First-principles data

Task: estimate the r2SCAN result for BaRh4Sn6 (I-42m).
Answer: volume-normalized absorption cross section of a small nanosphere in water (400–700 nm) 11 μm²/μm³ and volume-normalized absorption cross section of a small nanosphere in water (700–1350 nm) 3.4 μm²/μm³

Q: What does r2SCAN give for Sn2Ga5In4 (P2/m)?
A: The volume-normalized absorption cross section of a small nanosphere in water (400–700 nm) is 5.7 μm²/μm³ and the volume-normalized absorption cross section of a small nanosphere in water (700–1350 nm) is 1.3 μm²/μm³.

Task: estimate the r2SCAN result for HfRh4Al3 (R-3m).
Answer: volume-normalized absorption cross section of a small nanosphere in water (400–700 nm) 15 μm²/μm³ and volume-normalized absorption cross section of a small nanosphere in water (700–1350 nm) 7.0 μm²/μm³

Q: What does r2SCAN give for Ir3MgSc2 (Cmmm)?
A: The volume-normalized absorption cross section of a small nanosphere in water (400–700 nm) is 22 μm²/μm³ and the volume-normalized absorption cross section of a small nanosphere in water (700–1350 nm) is 5.5 μm²/μm³.

Task: estimate the r2SCAN result for SnZn2Mg8 (C2/m).
Answer: volume-normalized absorption cross section of a small nanosphere in water (400–700 nm) 7.4 μm²/μm³ and volume-normalized absorption cross section of a small nanosphere in water (700–1350 nm) 2.5 μm²/μm³

Q: What does r2SCAN give for ZrTa3Ru4 (Pmmm)?
A: The volume-normalized absorption cross section of a small nanosphere in water (400–700 nm) is 8.3 μm²/μm³ and the volume-normalized absorption cross section of a small nanosphere in water (700–1350 nm) is 6.3 μm²/μm³.

Q: What does r2SCAN give for Zn2Ni4Y (I4/mmm)?
A: The volume-normalized absorption cross section of a small nanosphere in water (400–700 nm) is 17 μm²/μm³ and the volume-normalized absorption cross section of a small nanosphere in water (700–1350 nm) is 4.2 μm²/μm³.

Q: What does r2SCAN give for Y2RhPd (P4/mmm)?
A: The volume-normalized absorption cross section of a small nanosphere in water (400–700 nm) is 27 μm²/μm³ and the volume-normalized absorption cross section of a small nanosphere in water (700–1350 nm) is 6.7 μm²/μm³.

Task: estimate the r2SCAN result for cubic perovskite SrNbO3 (Pm-3m).
Answer: volume-normalized absorption cross section of a small nanosphere in water (400–700 nm) 16 μm²/μm³ and volume-normalized absorption cross section of a small nanosphere in water (700–1350 nm) 50 μm²/μm³

Q: What does r2SCAN give for Be3Os2Fe (P63/mmc)?
A: The volume-normalized absorption cross section of a small nanosphere in water (400–700 nm) is 13 μm²/μm³ and the volume-normalized absorption cross section of a small nanosphere in water (700–1350 nm) is 3.4 μm²/μm³.

Task: estimate the r2SCAN result for Ti3NbC2As2 (P3m1).
Answer: volume-normalized absorption cross section of a small nanosphere in water (400–700 nm) 13 μm²/μm³ and volume-normalized absorption cross section of a small nanosphere in water (700–1350 nm) 5.4 μm²/μm³

Q: What does r2SCAN give for Sn3AlPt4Y2 (P-4m2)?
A: The volume-normalized absorption cross section of a small nanosphere in water (400–700 nm) is 21 μm²/μm³ and the volume-normalized absorption cross section of a small nanosphere in water (700–1350 nm) is 7.6 μm²/μm³.

Q: What does r2SCAN give for Zr4TiBi (C2/c)?
A: The volume-normalized absorption cross section of a small nanosphere in water (400–700 nm) is 14 μm²/μm³ and the volume-normalized absorption cross section of a small nanosphere in water (700–1350 nm) is 4.5 μm²/μm³.

Task: estimate the r2SCAN result for Zn5CuPt4 (P4/mmm).
Answer: volume-normalized absorption cross section of a small nanosphere in water (400–700 nm) 23 μm²/μm³ and volume-normalized absorption cross section of a small nanosphere in water (700–1350 nm) 4.5 μm²/μm³

Task: estimate the r2SCAN result for PtCr2MoN (P4/mmm).
Answer: volume-normalized absorption cross section of a small nanosphere in water (400–700 nm) 13 μm²/μm³ and volume-normalized absorption cross section of a small nanosphere in water (700–1350 nm) 4.3 μm²/μm³

Q: What does r2SCAN give for Sr2Mg2Zn15 (R-3m)?
A: The volume-normalized absorption cross section of a small nanosphere in water (400–700 nm) is 9.8 μm²/μm³ and the volume-normalized absorption cross section of a small nanosphere in water (700–1350 nm) is 3.2 μm²/μm³.

Task: estimate the r2SCAN result for SnAuTi4C2 (P-6m2).
Answer: volume-normalized absorption cross section of a small nanosphere in water (400–700 nm) 14 μm²/μm³ and volume-normalized absorption cross section of a small nanosphere in water (700–1350 nm) 5.4 μm²/μm³

Task: estimate the r2SCAN result for MgCoRuSn (F-43m).
Answer: volume-normalized absorption cross section of a small nanosphere in water (400–700 nm) 23 μm²/μm³ and volume-normalized absorption cross section of a small nanosphere in water (700–1350 nm) 5.1 μm²/μm³

Q: What does r2SCAN give for GaRh3Mg2 (Cmmm)?
A: The volume-normalized absorption cross section of a small nanosphere in water (400–700 nm) is 21 μm²/μm³ and the volume-normalized absorption cross section of a small nanosphere in water (700–1350 nm) is 7.3 μm²/μm³.

Q: What does r²SCAN+rVV10 give for AgTeCl (C2/m)?
A: The volume-normalized absorption cross section of a small nanosphere in water (400–700 nm) is 15 μm²/μm³ and the volume-normalized absorption cross section of a small nanosphere in water (700–1350 nm) is 11 μm²/μm³.

Q: What does r2SCAN give for Ag9Mg3Sr (C2/m)?
A: The volume-normalized absorption cross section of a small nanosphere in water (400–700 nm) is 19 μm²/μm³ and the volume-normalized absorption cross section of a small nanosphere in water (700–1350 nm) is 2.0 μm²/μm³.

Task: estimate the r2SCAN result for ordered MgIn0.5Ga0.5 (P4/mmm).
Answer: volume-normalized absorption cross section of a small nanosphere in water (400–700 nm) 7.3 μm²/μm³ and volume-normalized absorption cross section of a small nanosphere in water (700–1350 nm) 2.6 μm²/μm³

Task: estimate the r2SCAN result for Mn4Nb3Hf (P4/mmm).
Answer: volume-normalized absorption cross section of a small nanosphere in water (400–700 nm) 7.0 μm²/μm³ and volume-normalized absorption cross section of a small nanosphere in water (700–1350 nm) 2.9 μm²/μm³

Q: What does r2SCAN give for PuZn2 (Fd-3m)?
A: The volume-normalized absorption cross section of a small nanosphere in water (400–700 nm) is 16 μm²/μm³ and the volume-normalized absorption cross section of a small nanosphere in water (700–1350 nm) is 3.0 μm²/μm³.